CuFe2O4 (I41/amd): theory against experiment

### Lattice constant a
| source | value | notes |
|---|---|---|
| DFT-PBEsol | 5.696 Å | calculated |
| experiment | 5.86 Å | tetragonally distorted H1_1 (spinel) |

### Lattice constant c
| source | value | notes |
|---|---|---|
| DFT-PBEsol | 8.054 Å | calculated |
| experiment | 8.7 Å | tetragonally distorted H1_1 (spinel) |